Formula & Space group & Functional & Remark & Result \\
\hline
Bi3TeSe3 & P21/m & r2SCAN+rVV10 & - & formation energy -0.3 eV per atom \\
Li2Mn3GaO8 & C2/m, No. 12 & r2SCAN+U & - & electrons per atom (filled shells, Mn 3d) 4.8; band centre from the valence band top (filled shells, Mn 3d) -4.81 eV; electrons per atom (filled shells, Ga 4s) 0.5; band centre from the valence band top (filled shells, Ga 4s) -6.93 eV; electrons per atom (filled shells, Ga 4p) 0.7; band centre from the valence band top (filled shells, Ga 4p) -5.39 eV \\
BiRh2Se2 & P21/m, No. 11 & HSE06 & - & calculated band gap 0.0 eV \\
Sr4FeOsO8 & Cmmm, No. 65 & r2SCAN+U & - & energy above hull 0.0 meV/atom; density 6.20 g/cm³; formation energy with spin-orbit coupling -2.543 eV/atom \\
Cu(O2)F2 & C2/m, No. 12 & r2SCAN+rVV10 & - & formation energy -1.1 eV per atom \\
Pt2Cu3Zn & P21/m, No. 11 & r2SCAN & - & electrons per atom (filled shells, Pt 5d) 9.3; band centre from the Fermi level (filled shells, Pt 5d) -3.28 eV; electrons per atom (filled shells, Cu 3d) 9.8; band centre from the Fermi level (filled shells, Cu 3d) -2.73 eV; electrons per atom (filled shells, Zn 3d) 10; band centre from the Fermi level (filled shells, Zn 3d) -7.45 eV \\
Li2PbPuS4 & P2/m, No. 10 & r2SCAN & - & distance to the next valence band of its spin 0.23 eV \\
Mn3InC & Pm-3m, No. 221 & r2SCAN & metallic, and in good metals electrons carry most of the heat & bulk over shear modulus 1.65; longitudinal sound speed 5.38 km/s; transverse sound speed 3.12 km/s; mean sound speed 3.46 km/s; Debye temperature 431 K; minimum lattice thermal conductivity 1.1 W/(m K) \\
C3H8INO2 & P21/c, No. 14 & HSE06 & - & calculated least direct gap 5.01 eV; calculated band gap with spin-orbit coupling 4.78 eV; calculated least direct gap with spin-orbit coupling 4.78 eV \\
Tl2CdP2O7 & C2/c, No. 15 & r2SCAN & - & volume 15 Å³ per atom \\
ScRh4Sn3 & I4/mmm, No. 139 & r2SCAN & - & volume 17 Å³ per atom \\
copper(II) nitrate & P-1, No. 2 & r2SCAN+rVV10 & - & shear modulus 21.0 GPa; Young's modulus 53.0 GPa; Poisson ratio 0.26; density 3.32 g/cm³; hydrostatic bulk modulus 32.5 GPa; universal anisotropy index 2.5 \\
FrAtBr2 & R-3m, No. 166 & r2SCAN+rVV10 & - & electron mass (in the ab plane) 2.1 m_e; electron mass (along c) 0.31 m_e \\
BaYCuTe3 & P21/m, No. 11 & r2SCAN+rVV10 & - & electron density of states mass 0.83 m_e; effective density of conduction states at 300 K 1.9e+19 per cm³; distance to the next conduction band 0.44 eV; hole mass 0.77 m_e; hole density of states mass 1.4 m_e; effective density of valence states at 300 K 4e+19 per cm³ \\
ordered CdTe0.2S0.8 & P3m1, No. 156 & r2SCAN+rVV10 & - & distance to the next valence band 0.00 eV \\
HfTi2NiPd3As4 & Pm & r2SCAN & - & states at the Fermi level per eV per atom of its element (Hf 5d) 0.17; states at the Fermi level per eV per atom of its element (Ti 3d) 0.32; states at the Fermi level per eV per atom of its element (Ni 3d) 0.12; states at the Fermi level per eV per atom of its element (Pd 4d) 0.070; states at the Fermi level per eV per atom of its element (As 4s) 0.003; states at the Fermi level per eV per atom of its element (As 4p) 0.062 \\
K2Pu3O8(TeO3)2 & P-1, No. 2 & r2SCAN shifted to the HSE06 gap & - & refractive index at 589 nm (at 14° from c) 1.99; refractive index at 589 nm (at 32° from b) 2.08; refractive index at 589 nm (at 6° from a) 2.24 \\
C16H17BrN2O4 & P-1, No. 2 & r2SCAN+rVV10 & - & calculated band gap 2.5 eV \\
BaRhAl2 & Cmcm, No. 63 & r2SCAN & - & field gradient Vzz (Al) 3.61 ×10²¹ V/m²; field gradient's asymmetry (Al) 0.07; quadrupole coupling size (Al) 12.8 MHz; highest NQR line (Al) 3.83 MHz \\
Sr3GdSb3 & Cc & r2SCAN+rVV10 & - & hole mass (at 11° from a) 0.32 m_e; hole mass (along b) 0.37 m_e; hole mass (at 11° from the normal to the ab plane) 0.39 m_e \\
BaLuAgSe2S & Cmcm, No. 63 & r2SCAN+rVV10 & - & field gradient Vzz (S) -2.84 ×10²¹ V/m²; field gradient's asymmetry (S) 0.70; quadrupole coupling size (S) 4.76 MHz; highest NQR line (S) 2.57 MHz \\
Sr2Ni2As2N & C2/m & r2SCAN & - & absorption of a small sphere in water (400 to 700 nm) 28 μm²/μm³; absorption of a small sphere in water (700 to 1350 nm) 8.0 μm²/μm³ \\
LaScSi & I4/mmm, No. 139 & r2SCAN & - & plasma frequency 2.11 eV; rms Fermi velocity 2.85 ×10⁵ m/s; resistivity times mean free path 33.0 ×10⁻¹⁶ Ω m²; lowest plasma frequency 1.50 eV; highest plasma frequency 2.36 eV; resistivity times mean free path along best axis 26.5 ×10⁻¹⁶ Ω m² \\
KNaMoS4 & P21/m, No. 11 & r2SCAN+rVV10 shifted to the HSE06 gap & - & refractive index at 589 nm (at 44° from c) 2.72; refractive index at 589 nm (at 26° from a) 2.73; refractive index at 589 nm (along b) 2.87 \\
ordered NiSb0.5As0.5 & Pbcm, No. 57 & r2SCAN & - & electrons per atom (filled shells, Ni 3d) 8.9; band centre from the Fermi level (filled shells, Ni 3d) -2.37 eV; electrons per atom (filled shells, Sb 5s) 1.7; band centre from the Fermi level (filled shells, Sb 5s) -10.06 eV; electrons per atom (filled shells, Sb 5p) 3.4; band centre from the Fermi level (filled shells, Sb 5p) -4.25 eV \\
Bi2MgCrO6 & P-1 & r2SCAN+U & - & electrons per atom (filled shells, O 2p) 5.0; band centre from the Fermi level (filled shells, O 2p) -3.38 eV \\
CeCrBO5 & C2/c, No. 15 & r2SCAN+U & - & site moments (Ce) 0.18 μB; site moments (Cr) 2.25 μB \\
Mg2MnBr6 & P-31m, No. 162 & r2SCAN+U+rVV10 & - & hole mass (in the ab plane) 6.5 m_e; hole mass (along c) 42 m_e \\
FeAlIrO6 & P-31c, No. 163 & r2SCAN+U & - & plasma frequency 0.47 eV; rms Fermi velocity 1.20 ×10⁵ m/s; resistivity times mean free path 324 ×10⁻¹⁶ Ω m²; lowest plasma frequency 0.39 eV; highest plasma frequency 0.50 eV; resistivity times mean free path along best axis 293 ×10⁻¹⁶ Ω m² \\
lead metasilicate & P2/c, No. 13 & r2SCAN & - & r2SCAN gap without the coupling 3.50 eV \\
FrMnF3 & Pm-3m, No. 221 & r2SCAN+U & - & volume 17 Å³ per atom \\
Ba2SrTaO6 & C2/m, No. 12 & r2SCAN & - & mean Bader charge (Ba) 1.59 e; mean Bader charge (Sr) 1.59 e; mean Bader charge (Ta) 3.00 e; mean Bader charge (O) -1.30 e \\